{"compound": "trigonal WSSe", "space_group": "P-3m1, #164", "system": "+2.4% uniaxial strain along [1-100]", "method": "optB88-vdW", "energy relative to the unstrained cell [meV/atom]": 6.392, "uniaxial stress, positive in tension [GPa]": 4.156}